According to r2SCAN molecular dynamics, one impact of a neutral 5 eV Cl atom on bare Cu(111) (incident along the normal, aimed at a point 0.1 Å from the highest Cu atom, on a line that passes 0.10 Å from Cu at the top and 1.36 Å from Cu 2.1 Å below the top, slab at 0 K) (remark: the total energy wasn't well conserved; one trajectory, not a mean) has a highest recoil energy among the slab's copper atoms of 5.92 eV.